r2SCAN+rVV10 predicts that brucite MgO$_2$H$_2$ has an E$_f$ of -1.91 eV atom⁻¹. Measurements on MgO2H2 (P-3m1) find a formation enthalpy of -924.2 kJ/mol, or -1.916 eV/atom (298 K, crystalline).
r2SCAN+U predicts that a neutral O vacancy in TiV2O4 (space group Fd-3m) has a change in net magnetic moment per vacancy of 0.00 Bohr magnetons.
r2SCAN gives HgMg$_3$S$_4$ (space group P$\bar{4}$3m, No. 215) a self-trapped hole level depth of 1.15 eV and an energy gain upon hole self-trapping of 0.22 eV.
PBE0 gives Au$_8$Ag$_7$BaF$_{32}$ (space group I422, No. 97) an E$_f$ of -1.32 eV atom⁻¹.
r2SCAN predicts that the (0001) surface of hcp Ru (space group P63/mmc) has an E$_{surf}$ of 2.84 J/m².
r2SCAN predicts that V2Cu (space group Immm) has a bulk modulus B of 138 GPa.
r2SCAN gives a neutral O vacancy in double perovskite Sr2AlTaO6 (space group Fm-3m) (O-rich) a defect formation energy of 7.06 eV.
r2SCAN predicts that Er$_2$SbSe (space group Pmmn, No. 59) has an E$_f$ of -1.64 eV atom⁻¹.